Simulation summary

formula & symmetry & system & method & result \\
\hline
HfSSe & C2/m & +0.75% shear strain between [010] and [001] & PET-OMAD-S+D3(BJ) (machine-learned potential) & energy relative to the unstrained cell 0.188 meV/atom; shear stress 0.372 GPa \\
orthorhombic SrSnO3 & Pnma & +2% uniaxial strain along [010] & rigid-ion Morse (force field) & energy relative to the unstrained cell 3.079 meV/atom; uniaxial stress, positive in tension 3.643 GPa \\